compound & space group & method & volume [Å³/atom] \\
\hline
Tl4GeBi2S & I-42m & r2SCAN meta-GGA & 35.7 \\